amorphous InGaZnO<sub>4</sub>, hydroxyl's O at interstitial H (charge +1); r2SCAN ΔSCF (remark: a learned potential made the glass; some sites aren't minima in HSE06; some sites include a lasting rearrangement of the glass); site-to-site variation (1σ) in the O 1s core-level shift across 66 sites 0.44 eV
amorphous oxide with a metal composition of In:Ga:Zn = 2:1:1, O atom (of those within 4 Å) whose 1s level changes most at interstitial H (charge -1); HSE06 ΔSCF on r2SCAN geometries (remark: not checked against measurements; a learned potential made the glass; some sites aren't minima in HSE06; some sites include a lasting rearrangement of the glass; most sites probably have a lower form); site-to-site variation (1σ) in the O 1s core-level shift across 32 sites 0.40 eV
amorphous In-Ga-Zn oxide (In:Ga:Zn = 1:3:2), O atom (of those within 4 Å) whose 1s level changes most at an O vacancy holding one H (charge -1; with two electrons trapped on metals); HSE06 ΔSCF on r2SCAN geometries (remark: not checked against measurements; a learned potential made the glass; some sites may ionize in a larger cell; some sites aren't minima in HSE06; some sites include a lasting rearrangement of the glass; most sites are probably less stable than at charge +1); site-to-site variation (1σ) in the O 1s core-level shift across 26 sites 0.43 eV
indium zinc oxide (amorphous, 1 In per 5 Zn), O atom (of those within 4 Å) whose 1s level changes most at interstitial H (charge -1); HSE06 ΔSCF on r2SCAN geometries (remark: not checked against measurements; a learned potential made the glass; some sites aren't minima in HSE06; some sites include a lasting rearrangement of the glass; most sites probably have a lower form); site-to-site variation (1σ) in the O 1s core-level shift across 24 sites 0.39 eV
amorphous oxide with a metal composition of In:Ga:Zn = 5:1:6, hydroxyl's O at an O vacancy holding two H (charge +2); r2SCAN ΔSCF (remark: a learned potential made the glass; some sites include a lasting rearrangement of the glass); site-to-site variation (1σ) in the O 1s core-level shift across 7 sites 0.30 eV
amorphous oxide with a metal composition of In:Ga:Zn = 2:1:2, O atom (of those within 4 Å) whose 1s level changes most at an O vacancy holding one H (charge -1; with two electrons trapped on metals); LAK ΔSCF on r2SCAN geometries (remark: not checked against measurements; a learned potential made the glass; most sites may ionize in a larger cell; some sites aren't minima in HSE06; some sites include a lasting rearrangement of the glass; most sites are probably less stable than at charge +1); site-to-site variation (1σ) in the O 1s core-level shift across 25 sites 0.57 eV